[optB88-vdW//rev-vdW-DF2] adsorbed CH3CNHCH2 on Ru(0001) (remark: the same calculation in rev-vdW-DF2 missed its lab check): formation energy relative to CH4(g), NH3(g) and H2(g) = 2.23 eV
[DD-PBE0] Cl occupying the oxygen site in underdense a-InGaZnO4 (ρ = 5.53 g cm⁻³), at an O site originally bonded to Ga at 1.86 Å, Zn at 1.94 Å, In at 2.32 Å, In at 2.40 Å, Fermi level at the conduction band minimum, against ½Cl2 and ½O2 (remark: a learned potential made the glass; not checked against measurements; one site in one model; the ion has left its site, so it's more like an interstitial near a neutral vacancy; includes a lasting rearrangement of the glass): formation energy in charge state -1 = 2.13 eV